Simulation summary

Compound, Symmetry, Functional, Result
C36H26S4, P-1, r2SCAN + SOC, magnitude of the valence-band spin splitting 0.00 meV; spin-splitting coefficient α_VB 0.00 eV Å; magnitude of the conduction-band spin splitting 0.00 meV; conduction-band spin-splitting coefficient α 0.00 eV Å
orthorhombic Zr-Co-Pt compound Zr7Co2Pt2, "Imm2, #44", r²SCAN, average Bader volume per Zr atom 16.6 Å3; average Bader volume per Co atom 22.3 Å3; average Bader volume per Pt atom 27.8 Å3
monoclinic platinum germanide Pt5Ge, "C2/m, #12", r²SCAN, "L* 85; CIELAB red-green coordinate a* -1; CIE b* 6; CIE 1976 a,b chroma 6"
monoclinic calcium copper silicide CaCuSi2, "P2_1/m, #11", r²SCAN, real permittivity ε′ at 633 nm 7.1; imaginary part of the dielectric function at 633 nm 15
6H-perovskite Ba3LuIr2O9, -, r²SCAN, net spin moment 0.06 μB/atom
Li2MnSiO4, Pnma, r2SCAN+U, average Bader volume per Li atom 3.0 Å3; average Bader volume per Mn atom 11.9 Å3; average Bader volume per Si atom 2.8 Å3; average Bader volume per O atom 16.0 Å3
orthorhombic Ni-Pt compound Ni3Pt, "Pmm2, #25", r²SCAN, ε_2 at 0.5 eV excluding the intraband (Drude) term 109; ε_2 at 0.75 eV excluding the intraband (Drude) term 49; ε_2 at 1 eV excluding the intraband (Drude) term 40; ε_2 at 1.25 eV excluding the intraband (Drude) term 42; ε_2 at 1.5 eV excluding the intraband (Drude) term 34; ε_2 at 2 eV excluding the intraband (Drude) term 21
orthorhombic Zr-Ru-Pd compound Zr4Ru3Pd, "Pmmm, #47", r²SCAN, "ħω_p (intraband, unscreened) 4.69 eV; unscreened plasma energy (minimum over polarisation directions) 4.09 eV; lowest plasmon frequency 11.62 eV; α_s (opaque sample) 43 %; visible transmittance T_vis at a film thickness of 10 nm 27 %; spectral width of the indefinite-permittivity range 0.00 eV"